| formula | case | functional | Q_Bader of W (ground state) [e] | Bader charge of W with the core hole (hole charge included) [e] |
|---|---|---|---|---|
| bare (110)-oriented tungsten surface | surface W atom (bonded to 10 W, and to 2 C and N of the adsorbate; level with the adsorbate-free surface's top heavy atom) beside intact adsorbed imidazole, at a coverage of 0.88/nm² | r2SCAN on r2SCAN+rVV10 geometries | 0.40 | -0.18 |